DFT results

At the r2SCAN+rVV10 level, monoclinic AuGe2As3 (Cc) shows a compression modulus of 71 GPa.

At the r2SCAN+U level, triclinic Bi3V16O32 (P1) shows a compression modulus of 151 GPa.

At the r2SCAN+U level, MgMn2SnO6 (R3) shows a compression modulus of 170 GPa.

At the r2SCAN+rVV10 level, monoclinic Sc5S2 (C2/c) shows a compression modulus of 78 GPa.

At the r2SCAN+rVV10 level, monoclinic K2HfSe3 (C2/m) shows a compression modulus of 38 GPa.

At the r2SCAN+rVV10 level, monoclinic Ag2ZnSiTe2Se2 (C2) shows a compression modulus of 53 GPa.

At the DFT-PBEsol level, calcite-type GaBO3 shows a compression modulus of 203 GPa.

At the r2SCAN+rVV10 level, zinc-blende HgTe shows a compression modulus of 43 GPa. In experiments on it, the bulk modulus is 44 GPa (zincblende).

According to DFT (r2SCAN), tetragonal Pd6PtZn2 (P42/mnm) has a compression modulus of 181 GPa.

According to DFT (r2SCAN), Hg3Te2Se (Cc) has a compression modulus of 43 GPa.

According to r2SCAN+rVV10, monoclinic Ca2Pt2Sn (C2/c) has a compression modulus of 84 GPa.

According to DFT (r2SCAN), Y2Ge2O7 (P43212) has a compression modulus of 147 GPa.

According to r2SCAN+rVV10, monoclinic Cd2Zn2Te3Se (C2) has a compression modulus of 50 GPa.

According to DFT-PBEsol, Sr3Au4Al4 (I-43m) has a compression modulus of 69 GPa.

At the DFT (r2SCAN) level, orthorhombic La3Ni2Cu3 (Cmcm) shows a compression modulus of 67 GPa.

According to DFT (r2SCAN), monoclinic CuInMo2O8 (C2/c) has a compression modulus of 134 GPa.

According to DFT (r2SCAN), Zr3Al3C (Fd-3m) has a compression modulus of 135 GPa.

According to DFT (r2SCAN), monoclinic Cu2HgSiTe3Se (Cm) has a compression modulus of 56 GPa.

According to DFT (r2SCAN), tetragonal Tm3Sb (P42/n) has a compression modulus of 64 GPa.

According to DFT (r2SCAN), orthorhombic ZrSnTe4 (Cmc21) has a compression modulus of 18 GPa.

At the DFT (r2SCAN) level, monoclinic Hf2TiO6 (P21/c) shows a compression modulus of 199 GPa.

At the DFT (r2SCAN) level, CeIrSi (P213) shows a compression modulus of 113 GPa.

According to DFT (r2SCAN), monoclinic Ni3RuGe4 (Pm) has a compression modulus of 163 GPa.

At the DFT (r2SCAN) level, orthorhombic Lu3SbO7 (Cmcm) shows a compression modulus of 175 GPa.